With r2SCAN-D4//PBE0-D3(BJ), we obtain for the gas-phase reaction P(vinyl)3 → PH(vinyl)2 + C2H2 (remark: not checked against measurements) a reaction enthalpy ΔHr at T = 298 K of 180.0 kJ mol⁻¹.

Calculations on Al-terminated CsCl-type NiAl(100) with one adsorbed Cl atom per cell (131 Å² surface cell) with LAK + Boltzmann transport (remark: the same calculation in r2SCAN missed its lab check on pure metals) yield a 1 − p, with p the Fuchs specularity parameter (0 for specular reflection) of 0.066, a one surface's contribution to (ρ − ρ0)d in a thick film of 0.74 μΩ cm nm, a diffuse surface scattering cross section per defect of 5.8 Å² and a surface-defect resistivity increase times thickness, referred to the clean surface, per 1 nm⁻² of defects of 0.66 μΩ cm nm.

Calculations on wurtzite ZnO, 180° DW, (213̄0) wall plane, V_Zn at the wall (an IDB* with a kink every 2½ cells, whose step moves those kinks, charge -2, one defect per 89 Å² of wall) with PBEsol on r2SCAN+rVV10 geometries (remark: not checked against measurements; uncorrected for its images' field, which can attract the wall) yield a defect–domain-wall binding energy (positive = attractive) of 0.340 eV and an absolute energy difference between the two domains of 0.000 eV.

With RPBE on rescaled r2SCAN geometries, we obtain for a pair of carbon and nitrogen interstitials in cubic copper (Fm3̄m, No. 225) (108-site supercell, 3.75 Å apart, sharing 1 host neighbour, C beside 6 Cu, N beside 6 Cu) (remark: not checked against measurements) a binding energy (positive for attraction) of 0.130 eV.

With HSE06 on r2SCAN geometries, we obtain for an In atom (bonded to 5 O; to 6 O without the defect; 3.87 Å from the defect) at interstitial H (charge -1; as H on metal; nearest metals Zn at 1.9 Å, In at 1.9 Å, In at 2.1 Å, In at 3.2 Å and In at 3.3 Å) in amorphous In-Ga-Zn oxide (In:Ga:Zn = 2:2:1) (remark: such values missed their lab check, which had only other elements; a learned potential made the glass; usually not the lowest form at this charge) a ¹¹⁵In quadrupole coupling C_Q (eQV_zz/h) of -300 MHz.

With r2SCAN+rVV10//PBE0-D3(BJ), we obtain for the gas-phase reaction cyclo[C(CH3)CH2CH2CHCHCH] → cyclo[C(CH2)CH2CHCHCHCH] + H2 (remark: not checked against measurements) a reaction enthalpy ΔrH at T = 298 K of 115.1 kJ mol⁻¹.

Calculations on the gas-phase reaction ScCl2 → ScCl + Cl with a collision-limit estimate on CCSD(T)//PBE0-D3(BJ) (remark: not checked against measurements; a ground state's spin is unsure) yield a maximum possible log10 k∞ at 200 °C, k∞ in s⁻¹ of -38.3, a maximum possible log10 k∞ at 300 °C, k∞ in s⁻¹ of -28.9 and a maximum possible log10 k∞ at 400 °C, k∞ in s⁻¹ of -22.4.

With DFT-PBEsol, we obtain for cubic cobalt aluminide (Pm3̄m, No. 221) (remark: not checked against measurements) a bulk ballistic conductance per unit area along [11̄0] at 300 K of 0.436 ×10¹⁵ S/m².

Calculations on a Ga atom (bonded to 5 O; to 4 O without the defect; 3.38 Å from the defect) at interstitial H (charge -1; as H on metal; nearest metals Zn at 1.7 Å, In at 1.9 Å, Ga at 2.4 Å, Zn at 3.2 Å and In at 3.3 Å) in amorphous In-Ga-Zn oxide (In:Ga:Zn = 3:1:2) with HSE06 on r2SCAN geometries (remark: such values missed their lab check; a learned potential made the glass; usually not the lowest form at this charge) yield a ⁷¹Ga QCC (C_Q) of 15.5 MHz.

With PW6B95-D3(BJ)//ωB97X-D3(BJ), we obtain for the pre-reaction complex of the gas-phase oxidative addition Co(CO)₂(NO) + H₂O → CoH(OH)(CO)₂(NO) (singlet) (remark: not checked against measurements; spin-contaminated) an enthalpy at 298 K with respect to the infinitely separated reactants of -47.9 kJ mol⁻¹.

Calculations on SiH₄ adsorbed on monolayer WS₂ (freestanding) (coverage 0.72 per nm², intact) with r2SCAN+rVV10 yield an adsorption-induced deformation energy of the surface of 0.00 eV, an E(adsorbate in adsorbed geometry) − E(relaxed free adsorbate) of 0.00 eV, an interaction term of the adsorption energy, with adsorbate and surface in their deformed geometries of -0.18 eV, a nonlocal correlation contribution to the adsorption energy (dispersion) of -0.13 eV, a change in zero-point vibrational energy on adsorption of 0.03 eV and a top harmonic vibrational wavenumber of the adsorbate of 2231 cm⁻¹.

With HSE06 (relaxed in HSE06), we obtain for a-InGaZnO (In:Ga:Zn = 1:4:1) with one O atom replaced by N (at an O site originally bonded to Ga at 1.83 Å, Ga at 1.92 Å, Ga at 2.15 Å, Fermi level at the conduction band minimum, against ½N2 and ½O2) (remark: a learned potential made the glass; not checked against measurements, and a related check on crystals missed; one site in one model) a formation energy in charge state 0 of 4.66 eV and a formation energy in charge state -1 of 3.32 eV.